Calculated properties

Within HSE06-D3(BJ)//r2SCAN+rVV10, the ligand transfer F* + CCl4 → Cl* + CFCl3, which hands Cl to a top Al atom (originally bonded to 5 F) on α-AlF3(01-12) (CN = 5 site) (surface area of 1.92 nm² per cell) (remark: r2SCAN+rVV10 missed its lab check on barriers; the ligand ends on another atom; the saddle may be that of another motion) is found to have a highest overall barrier between any state and a later state, with the desorption step counted of 0.63 eV.
The reaction N-H* + ZrCl4 → N-ZrCl3* + HCl (first ligand exchange) on β-Si3N4(0001) with 6.0 NH2 and 6.0 NH per nm² (1.50 nm² cell) was studied in rev-vdW-DF2//r2SCAN+rVV10 (remark: r2SCAN+rVV10 missed its lab check on barriers; a higher saddle may lie on the way; other bonds change too; the path ends above the lowest product, and the step's own rise may be far lower), where its energetic span δE, max(Ej − Ei) with state j after state i, desorption included equals 1.29 eV.
outward diffusion of H at the stepped Rh(211) surface (the most weakly bound atom of an adsorbed layer of 15.5 H atoms/nm² (11 per cell), with the others left on the surface, from its most stable site 2.15 to 4.3 Å deep to that up to 2.15 Å deep) was studied in RPBE on rescaled rev-vdW-DF2 geometries (remark: not checked against measurements), where its overall energy barrier without zero-point correction equals 0.34 eV.
Within BEEF-vdW on rescaled rev-vdW-DF2 geometries, B out-diffusion at the Al-terminated γ-TiAl(110) surface (indices of the four-atom cell, 1.5 B atoms/nm², from its most stable site up to 2.15 Å deep to that on the surface) (remark: not checked against measurements) is found to have an overall energy barrier without zero-point correction of 1.73 eV.
inward diffusion of O at the Si/Ti-terminated C54-TiSi2(131) surface (axes a < b < c, the most weakly bound atom of an adsorbed layer of 5.4 O atoms/nm² (4 per cell), with the others left on the surface, from its most stable site on the surface to that up to 2.15 Å deep) was studied in BEEF-vdW on rescaled rev-vdW-DF2 geometries (remark: not checked against measurements; a lower route may have been missed; the saddle leads to a state with another adatom moved), where its overall energy barrier without zero-point correction equals 1.89 eV.
Within rev-vdW-DF2, outward N diffusion at ZrSi2(021) (Si-terminated) (c < a < b setting, N overlayer of 9.8 nm⁻² (6/cell), least-bound adatom moving from its lowest-energy site at 2.58–5.16 Å depth to its lowest-energy site at ≤ 2.58 Å, the rest remaining on the surface) (remark: not checked against measurements; the layer reconstructs the surface, and other reconstructions may be lower) is found to have an overall energy barrier without zero-point correction of 0.53 eV, a ZPE correction to the activation energy of -0.03 eV and a prefactor of the rate constant at 300 °C of 8.7e+12 s⁻¹.
outward diffusion of hydrogen at the ε-TaN(10-11) surface with N termination (1.2 at./nm² of H, subsurface-to-surface migration between the most stable sites, starting depth up to 2.15 Å) was studied in RPBE on rescaled rev-vdW-DF2 geometries (remark: not checked against measurements), where its overall energy barrier without zero-point correction equals 0.02 eV.
outward diffusion of F at the Al-terminated θ-CuAl2(001) surface (the most weakly bound atom of an adsorbed layer of 9.6 F atoms/nm² (7 per cell), with the others left on the surface, from its most stable site up to 2.15 Å deep to that on the surface) was studied in RPBE on rescaled rev-vdW-DF2 geometries (remark: not checked against measurements; the layer reconstructs the surface, and other reconstructions may be lower; a whole plane shifted sideways, so it may depend on the slab's size; metastable, as a structure with a displaced host atom lies lower; the saddle leads to a state with a displaced host atom), where its overall energy barrier without zero-point correction equals 0.36 eV.
Within r2SCAN+rVV10, the etch step *Ga + *AsH + HF(g) + NH3(g) → *Ga-F + *AsH-H + NH3(g) (HF splitting its H-F bond over Ga and AsH, with NH3 as the proton's relay) on GaAs(110) with Ga–OH and As–H termination, one ligand per top-layer atom (surface area of 1.35 nm² per cell) (remark: not checked against measurements; a better way to the gas may need less; other bonds change too; the surface is metastable, as it has a lower form) is found to have a highest overall barrier between any state and a later state, with the desorption step counted of 2.38 eV.
The ligand transfer F* + Sn(acac)2 → acac* + SnF(acac), which hands acac to the added Zn atom (originally bonded to 5 F) on ZnF2(110) with one added ZnF2 unit (1.65 nm² cell) was studied in rev-vdW-DF2//r2SCAN+rVV10 (remark: r2SCAN+rVV10 missed its lab check on barriers; a higher saddle may lie on the way; a lower path may exist; a more strongly bound state lies off this path; the saddle covers only a later part of the step), where its highest overall barrier between any state and a later state, with the desorption step counted equals 0.80 eV.
Within rev-vdW-DF2//r2SCAN+rVV10, the reaction Ge-H* + Ti(OiPr)4 → Ge-OiPr* + TiH(OiPr)3 (ligand's swap with surface hydrogen) on dimerized Ge(100)-(2×1), θ(H) = 1 ML, one H on every dimer atom (A = 1.28 nm² per surface cell) (remark: not checked against measurements) is found to have an energetic span δE, max(Ej − Ei) with state j after state i, desorption included of 1.96 eV.
Within RPBE on rescaled rev-vdW-DF2 geometries, inward hopping of B atoms at the RhAl(110) surface with Al/Rh termination (1.3 B nm⁻², initial state: lowest-energy site ≤ 2.15 Å deep, final state: lowest-energy site 2.15–4.3 Å deep) (remark: not checked against measurements) is found to have an overall energy barrier without zero-point correction of 2.14 eV.
Within r2SCAN+rVV10 on rescaled rev-vdW-DF2 geometries, migration of atomic nitrogen into the Ir(211) stepped surface (5.5 N/nm² (4/cell), weakest-bound adatom, surface → subsurface (≤ 2.15 Å deep), most stable site of each, rest on the surface) (remark: not checked against measurements; metastable, as a structure with two adatoms bonded lies lower) is found to have an overall energy barrier without zero-point correction of 2.13 eV.
The etch step (*O)3SiF + HCl(g) + NH3(g) → (*O)2SiClF + *OH + NH3(g) (HCl breaking the Si-O back bond, with NH3 as the proton's relay) on (101)-oriented α-cristobalite SiO2 with 4.9 single surface silanol groups per square nanometer (simulation cell of 1.63 nm²) was studied in HSE06-D3(BJ)//r2SCAN+rVV10 with a CCSD(T) cluster correction (remark: r2SCAN+rVV10 missed its lab check on barriers; a better way to the gas may need less; a higher saddle may lie on the way; a proton is already shared or passed in the adsorbed state; the saddle covers only a later part of the step), where its maximum energy increase from any state to any later state along the reaction path, counting desorption equals 2.64 eV.
Within HSE06-D3(BJ)//r2SCAN+rVV10, the etch step *Ga + *PH2 + HCl(g) → *Ga-Cl + PH3(g) (HCl turning PH2 into PH3; once the site has reacted with 2 HCl) on GaP(110) at zero adsorbate coverage (surface area of 1.25 nm² per cell) (remark: not checked against measurements; a better way to the gas may need less; a lower path may exist; the saddle may be that of another motion) is found to have a highest overall barrier between any state and a later state, with the desorption step counted of 1.33 eV.
Within HSE06-D3(BJ)//r2SCAN+rVV10, the reaction NH2(g) + H* → NH3(g) (abstraction by a radical) at a surface N adatom on H-passivated GaN(0001) (2×2) surface with N adatoms (A = 1.05 nm² per surface cell) (remark: r2SCAN+rVV10 missed its lab check on barriers; the products lie above the transition state; the saddle covers only part of the step; the saddle may be that of another motion; the surface has already gained unpaired spins) is found to have an energetic span δE, max(Ej − Ei) with state j after state i, desorption included of 1.79 eV.
Within r2SCAN+rVV10 on rescaled rev-vdW-DF2 geometries, inward hopping of O atoms at the RuAl(110) surface with Al/Ru termination (initial state: most stable subsurface site down to 2.15 Å, final state: most stable site 2.15–4.3 Å deep, moving atom: the most weakly adsorbed of 8 O per cell (10.5 nm⁻²), others remain adsorbed) (remark: not checked against measurements; the slab may have a lower magnetic state) is found to have an overall energy barrier without zero-point correction of 2.13 eV.
The etch step (*Si)GeH(OH)2 + H(g) → *Si• + GeH2(OH)2(g) (H• breaking the last Ge-Si back bond, from the Ge side) on Si(111) surface with each topmost Si atom bonded to one H atom (simulation cell of 1.15 nm²) was studied in RPBE//r2SCAN+rVV10 (remark: r2SCAN+rVV10 missed its lab check on barriers; for an etchant aimed at that atom, though a free one may go elsewhere; no saddle was found; semilocal DFT tends to lower or remove radicals' barriers), where its maximum energy increase from any state to any later state along the reaction path, counting desorption equals 0.00 eV.
The ligand transfer F* + SiHCl(CH3)2 → Cl* + SiHF(CH3)2, which hands Cl to a top Al atom (originally bonded to 4 F and 2 O) on glassy AlOF (surface area of 1.39 nm² per cell) was studied in RPBE//r2SCAN+rVV10 (remark: r2SCAN+rVV10 missed its lab check on barriers; a more strongly bound state lies off this path; one site of one small amorphous model; the starting site has a lower form), where its highest overall barrier between any state and a later state, with the desorption step counted equals 1.58 eV.
The reaction O-H* + O-Hf(NEtMe)3* → (O)2Hf(NEtMe)2* + HNEtMe (later ligand exchange; following O-H* + Hf(NEtMe)4 → O-Hf(NEtMe)3* + HNEtMe; the grafted Hf is bonded to one O and two OH of the surface) on hydroxylated α-Al2O3(0001) with 15.3 bridging OH/nm² (A = 1.37 nm² per surface cell) was studied in rev-vdW-DF2//r2SCAN+rVV10 (remark: r2SCAN+rVV10 missed its lab check on barriers; the path ends above the lowest product, and the step's own rise may be far lower), where its energetic span δE, max(Ej − Ei) with state j after state i, desorption included equals 0.92 eV.
N diffusion in Ru toward the stepped (10-15) surface (5 N adatoms per cell (4.9 nm⁻²), the most weakly bound one resurfacing from its preferred site at most 2.15 Å deep to its preferred surface site while the rest remain adsorbed) was studied in RPBE on rescaled rev-vdW-DF2 geometries (remark: not checked against measurements; a lower route may have been missed), where its overall energy barrier without zero-point correction equals 0.40 eV.
The reaction O-H* + Zr(NEt2)4 → O-Zr(NEt2)3* + HNEt2 (first ligand exchange) on hydroxylated m-ZrO2(-111) slab carrying 4.5 bridging OH groups per square nanometre (in-plane supercell area of 1.33 nm²) was studied in rev-vdW-DF2//r2SCAN+rVV10 (remark: r2SCAN+rVV10 missed its lab check on barriers; a barrierless path may exist; includes a rearrangement after desorption), where its overall barrier height including desorption, max(Ej − Ei) over all states i and later states j equals 0.18 eV.
Within rev-vdW-DF2//r2SCAN+rVV10, the ligand transfer F* + SiCl4 → Cl* + SiFCl3, which hands Cl to a top Sc atom (originally bonded to 6 F) on ScF3(100) at its sixfold site (1.62 nm² cell) (remark: r2SCAN+rVV10 missed its lab check on barriers; a more strongly bound state lies off this path) is found to have a highest overall barrier between any state and a later state, with the desorption step counted of 0.50 eV.
Within BEEF-vdW on rescaled rev-vdW-DF2 geometries, outward diffusion of O at the Ni-terminated δ-Ni2Si(100) surface (axes b < a < c, 1.9 O atoms/nm², from its most stable site up to 2.15 Å deep to that on the surface) (remark: not checked against measurements; a whole plane shifted sideways, so it may depend on the slab's size) is found to have an overall energy barrier without zero-point correction of 0.24 eV.